First-principles data

1. SrBiSe$_2$F [P4/nmm]: HISS theoretical lowest direct bandgap 1.132 eV, directional harmonic mean hole mass ⟨1/m$_h$*⟩⁻¹ 0.153 m_e
2. Mg$_5$Ni (110) [P4/mmm], thickness t = 6.6 Å: PBEsol E$_{surf}$ 0.92 J/m²
3. FeCo$_5$Al$_4$ [P4/mmm]: r²SCAN C13 192.5 GPa, C33 236.3 GPa, C44 156.8 GPa, largest on-site spin moment 3.058 Bohr magnetons, isotropic Poisson ratio (VRH) 0.318, longitudinal sound velocity v$_l$ (polycrystalline) 6.111 km/s
4. MnGa [R$\bar{3}$m], titanium at the manganese position ($\mathrm{Ti_{Mn}}$) (site 1 of 3), 1/13 substitution: r²SCAN (remark: doubtful) ΔE$_{sub}$ -0.53 eV
5. FeB-type TiSi [Pnma], (110) surface, 9.5 Å film: r²SCAN E$_{surf}$ 1.90 J/m²
6. Sc3Pd2 [R-3], Lu substituting for Sc (10-fold site), 1 in 18: r²SCAN ΔE$_{sub}$ 0.01 eV
7. CrPO5 [P4/n]: HISS (remark: doubtful) directional harmonic mean hole mass ⟨1/m$_h$*⟩⁻¹ 3.348 m_e
8. TaPd$_2$ [Immm], sodium at the tantalum position ($\mathrm{Na_{Ta}}$), 1/9 substitution: r²SCAN ΔE$_{sub}$ 2.07 eV
9. NbCo$_4$Al$_5$ (110) [P4/mmm], thickness t = 4.0 Å: PBEsol E$_{surf}$ 2.36 J/m²
10. Mg$_2$CdHgTe$_4$ (11$\bar{2}$0) [P3m1], thickness t = 11.4 Å: HSE06 valence band maximum below the vacuum level 5.80 eV
11. Ca$_2$MgPt$_2$, (100)-oriented slab, roughly 9 angstroms thick: r²SCAN electron work function 3.23 eV
12. Ca$_5$LaN$_4$ (010) [C2/m], thickness t = 7.2 Å: PBEsol E$_{surf}$ 0.89 J/m²